DFT results

Compound & System & Method & Remark & Core-level Cu 2p3/2 binding energy (from the Fermi level, calibrated to one measured line) [eV] & Core-level Cu 2p3/2 binding-energy shift (relative to the substrate's own line) [eV] \\
\hline
clean Cu(111) surface & surface Cu atom (bonded to 9 Cu, and to Si of the adsorbate; level with the adsorbate-free surface's top heavy atom) beside reacted SiCl4 (split into Cl3Si (on Cu) and Cl (on Cu)), coverage 1.14 per nm² & PBEsol ΔSCF on r2SCAN+rVV10 geometries & its lab check passed, but had no case like this; other products may be lower & 933.27 & 0.46 \\